DFT results

1. Bi3In5Se12 in #230: r2SCAN+rVV10 enthalpy of formation -0.50 eV atom⁻¹
2. rhombohedral BFO, (10-14) face: r2SCAN+rVV10 specific surface energy 1.21 J/m2
3. Ca3Ga2P4 in C2/c: the study of doping limits (r2SCAN, against HSE06's band edges) n-type pinning energy below the CBM 0.28 eV, p-type pinning energy relative to the VBM -0.37 eV, min(n-type doping limit below CBM, p-type doping limit above VBM) -0.37 eV
4. CSiTi2 MAX phase, (10-10) face: the study of adsorption in HSE06 (starting from r2SCAN's structures) OH adsorption energy (HSE06) -0.98 eV, adsorption energy E_ads of Cl at the HSE06 level -1.66 eV, difference in adsorption energy (Cl minus OH) at the HSE06 level -0.681 eV
5. Co7NiSi16 in Fm-3m, interstitial Cl: r2SCAN (remark: with one Ni atom pushed out of its site, with the framework broken) binding energy of an extra chlorine atom to the host lattice -3.58 eV
6. Sc2(CN2)3 in R-3c, interstitial Mg: r2SCAN difference in total cell magnetic moment (with minus without one interstitial Mg atom) 2 μB
7. MoRe2Ti3 in #65, (021) face: r2SCAN vacuum work function 3.50 eV
8. chalcopyrite magnesium silicon arsenide, (110) face: band alignment in G0W0 (on r2SCAN's bands) G0W0 ionization potential 6.02 eV, G0W0 electron affinity of the most stable surface 3.94 eV
9. Ag5Al5La2 in #47, (001) face: the study of adsorption in HSE06+D4 (starting from r2SCAN's structures) energy of adsorption of COOH from the D4-corrected HSE06 hybrid functional -2.10 eV, E_ads(COOH) − E_ads(HCOO) (HSE06+D4) 1.30 eV, energy of adsorption of HCOO from the D4-corrected HSE06 hybrid functional -3.40 eV
10. InMgNi in #70, (133) face, NM calculation: PBEsol vacuum work function 4.06 eV
11. Ga2Se6Zn3 in #5: r2SCAN+rVV10 calculated smallest valence-to-conduction band separation at the same k-point 1.67 eV
12. Co2In9Na in #191: r2SCAN+rVV10 calculated VBM–CBM gap 0.00 eV
13. strontium metaniobate in #225, (100) face, atoms: as cut: r2SCAN+rVV10 E_vac − E_VBM (semilocal DFT) 5.99 eV, electron affinity (semilocal DFT) 4.06 eV
14. GaNiZr in #189: PBEsol calculated VBM–CBM gap 0.00 eV
15. C2Sm2Te in #12, (10-1) face: r2SCAN specific surface energy 0.61 J/m2
16. BiGe4P15Si4Zn8 in #1, (-111) face: r2SCAN specific surface energy 0.95 J/m2